Calculated properties

With LDA, we obtain for hexagonal VC (vanadium carbide) [No. 194] (remark: doubtful) a net moment of 0.0 μB/atom.
With LDA, we obtain for orthorhombic W2Co5Ir5 intermetallic [No. 47] (1:1 superlattice) a net moment of 0.0 μB/atom.